DFT results

BaHfS3 in Pnma was studied in r2SCAN+rVV10, where its bulk modulus B equals 82 GPa. Cu3NbTe3S in R3m, No. 160 was studied in r2SCAN meta-GGA, where its bulk modulus B equals 37 GPa.